K2PdO3 (P63/mcm) by r2SCAN + spin-orbit coupling => valence spin splitting 0.00 meV, valence spin splitting coefficient α 0.00 eV Å, conduction spin splitting 0.00 meV, conduction spin splitting coefficient α 0.00 eV Å
Co5Pt2Rh (I4mm, #107) by r2SCAN => volume 12.6 Å³/atom
Cd2NpO6Pb (R3, #146) by r2SCAN+U => volume 15.1 Å³/atom
Cu2SbTe2 (P6_3/mmc, #194) by r2SCAN+rVV10 => bulk modulus 47 GPa
BaCaSe2 (P4/nmm) by r2SCAN+rVV10 => volume 31.4 Å³/atom
CePd2Al3 (P6/mmm) by r2SCAN => mean Bader basin volume (Ce) 20.9 Å³, mean Bader basin volume (Pd) 24.8 Å³, mean Bader basin volume (Al) 12.7 Å³
Ba3Ga2ZrO8 (P-3m1) by r2SCAN => hole mass (in the ab plane) 4.1 m_e, hole mass (along c) 12 m_e
GeSeTh2 (R-3m, #166) by r2SCAN+rVV10 => unscreened plasma energy of free electrons 4.70 eV, least unscreened plasma energy over polarisations 4.51 eV, lowest plasmon 13.71 eV, sunlight absorbed by an opaque piece 52 %, daylight through a 10 nm film 46 %, width of hyperbolic range 0.00 eV
B2La3N3Pt2 (I4/mmm, #139) by r2SCAN => mean interband ε2 from 800 to 2500 nm 14
Cu2NpRa2S5 (C2/m, #12) by r2SCAN shifted to the HSE06 gap => calculated onset above band gap 0.35 eV, onset of direct absorption at 10 per μm 2.06 eV, direct absorption at 589 nm 10 per μm, efficiency of an ideal solar cell 0.5 μm thick by direct absorption 19.4 %
Ga2Gd4O9 (P2_1/c, #14) by r2SCAN => electrons per atom (filled shells, Gd 5d) 1.1, band centre from the valence band top (filled shells, Gd 5d) -2.16 eV, electrons per atom (filled shells, Gd 4f) 7.1, band centre from the valence band top (filled shells, Gd 4f) -2.04 eV, electrons per atom (filled shells, Ga 4s) 0.5, band centre from the valence band top (filled shells, Ga 4s) -5.30 eV
CaCu2Ga4Ni (R-3m, #166) by r2SCAN => field gradient Vzz (Ca) 0.10 ×10²¹ V/m², field gradient's asymmetry (Ca) 0.00, quadrupole coupling size (Ca) 0.101 MHz, highest NQR line (Ca) 0.022 MHz, field gradient Vzz (Ni) -0.92 ×10²¹ V/m², field gradient's asymmetry (Ni) 0.00